Calculated properties

Q: What does MS1 give for Co_Ni (4-fold site) in Ni5AuTe8 (I-4m2, No. 119) (1 out of 10) (remark: doubtful: it includes the strain energy of another functional's geometry)?
A: The substitution energy is 0.55 eV.